Computed values

ZnCdO2 (P4/mmm, tetragonal)
functional: r²SCAN
energy relative to the composition-weighted average of ZnO and CdO in their Fm-3m forms: 116.6 meV atom⁻¹
electronic density of states near the Fermi level (within about 0.4 eV): 0.105 states/eV per atom